Simulation summary

Task: estimate the r²SCAN+D3(BJ)-ATM result for C8H7BrS2 (space group P-1).
Answer: hole mass (harmonic mean over directions) 2.131 m_e

Task: estimate the TASK result for Y6Mg2N (space group Fm-3m) (-2.4% biaxial (001) strain at constant perpendicular cell length).
Answer: calculated band gap 0.00 eV